DFT results

* hexagonal CGe3 (P6_3mc), Ge_C (q = 0), calculated in a cell of 32 atoms: PBE D(E) averaged from about 0.4 eV below to about 0.4 eV above E_F 0.131 states/eV per atom
* trigonal ordered GaSe0.5S0.5 (P-3m1), two-dimensional (2D) nanosheet, 3 layers thick: vdW-DF2 (remark: doubtful) E_vac − E_CBM 4.33 eV
* InAlAsP (P3m1), (11-20) surface, 8.2 Å film: HSE06@PBE E_vac − E_CBM 3.47 eV
* orthorhombic I2SSb2Se (Pmc2_1): MACE-MPA-0+D3(BJ) (machine-learned potential) shear modulus (VRH average) 10.33 GPa, VRH-averaged elastic modulus E 26.75 GPa, Poisson's ratio (Hill) 0.294